Calculated properties

MnRhPtSn in F-43m; WC; net magnetization 1.08 μB per atom
CoBi$_{2}$O$_{6}$ in P-31m, no. 162, +1.6% [0001] uniaxial strain; LDA+U; net magnetization 0.34 μB per atom
Pd$_{3}$Au in I4/mmm, no. 139, 4 GPa; DFT-HSE06; D(E) averaged from about 0.2 eV below to about 0.2 eV above E$_{F}$ 0.898 states/eV per atom; avg. Fermi velocity v$_{F}$ 4.121 10⁵ m/s
ZrAs2O6F2 in P-3m1; optB86b-vdW; electron effective mass 0.63 mₑ
Ta4AlW5 in P4/mmm; DFT-r2SCAN; average volume per atom 16.5 Å3/atom
In2NAs in P3m1, +3% biaxial strain in the (10-10) plane, other dimensions held; DFT-PBEsol; D(E) averaged from about 0.2 eV below to about 0.2 eV above E$_{F}$ 0.213 states/eV per atom; avg. Fermi velocity v$_{F}$ 3.353 10⁵ m/s; directionally averaged bare plasma frequency 2.306 eV; product of resistivity and electron mean free path, averaged over directions 44.79 10⁻¹⁶ Ω m²; E$_{strain}$ 20.09 meV/atom; mean in-plane stress σ$_{∥}$ (positive = tensile) 4.653 GPa
Hg$_{4}$BeSeTe$_{4}$ in R3m, no. 160; PET-OMAD-S (machine-learned potential); isotropic shear modulus μ (Hill approximation) 13.22 GPa; isotropic Young's modulus in the Voigt–Reuss–Hill (VRH) scheme 36.10 GPa; elastic stiffness c11 62.05 GPa; elastic stiffness c12 33.15 GPa; elastic stiffness c13 32.66 GPa; elastic stiffness c33 82.64 GPa
Co$_{3}$Al$_{2}$Ge$_{2}$ in Immm, no. 71, +0.5% biaxial strain parallel to (100); DFT-HSE06; average volume per atom 12.6 Å3/atom
Cs$_{3}$PS$_{3}$ in R3m, no. 160, +1.5% [1-100] uniaxial strain; DFT-r2SCAN; average volume per atom 34.7 Å3/atom
Ta3W2Nb in Cmm2; MACE-MPA-0 (machine-learned potential); softest optical mode frequency at q = 0 (negative if unstable) 43.54 cm^-1
WCoIr in Imm2; PET-OMat-S (machine-learned potential); B$_{0}$ 277 GPa
Hf2N2O in I4/mmm; DFT-r2SCAN; static dielectric constant κ 12.1
BeZnTe$_{2}$ in Pmc2$_{1}$, no. 26; PET-OMAD-S+D3(BJ) (machine-learned potential); B$_{0}$ 59 GPa
Mg3BiClI2 in Pm; DFT-PBEsol (remark: doubtful); static dielectric constant κ 8.8
CaMoB4 in P6/mmm; DFT-r2SCAN; ρ 4.949 g/cm³; mean nearest-neighbour distance 2.033 angstrom; cell parameter a 3.062 angstrom; unit cell dimension c 7.407 angstrom; average distance from the Mo site to its 12 nearest neighbors 2.415 angstrom
MgAlGaO$_{4}$ in Imma, no. 74; r2SCAN+D3(BJ)-ATM; calculated bandgap 4.84 eV
Na$_{2}$YBiTe$_{3}$Se in Pm, no. 6, +2% biaxial strain parallel to (010); DFT-HSE06; calculated bandgap 2.12 eV
TaNbNi in Cmmm, no. 65; rVV10; average volume per atom 16.1 Å3/atom
CmCo$_{2}$ in Fd-3m, no. 227; DFT-PBEsol (remark: not the ground state); average volume per atom 14.3 Å3/atom
MnCo5Pt2 in I4/mmm; DFT-PBEsol; D(E) averaged from about 0.2 eV below to about 0.2 eV above E$_{F}$ 1.262 states/eV per atom; spin polarisation near the Fermi level -23.62 %; maximum spin magnetic moment on a single atom 2.794 μ_B
Ti3Ta2NbFe3Ru3 in Cmm2; PET-OMat-S (machine-learned potential); B$_{0}$ 197 GPa
TaIrNi in P6$_{3}$/mmc, no. 194; DFT-PBEsol (remark: without LO-TO splitting); highest phonon wavenumber at q = 0 (without LO–TO splitting) 247 cm^-1
Ta$_{2}$NbW$_{3}$C$_{4}$ in Pm, no. 6; mBEEF (remark: doubtful: it includes the strain energy of another functional's geometry); mixing energy relative to TaNb$_{2}$C$_{2}$ and TaW$_{2}$C$_{2}$ in the R-3m structure -0.149 meV/atom
Cd$_{2}$MnI$_{5}$Cl in Cm, no. 8, ε = +3% along [100], all other strain components zero; DFT (LDA); net magnetization 0.56 μB per atom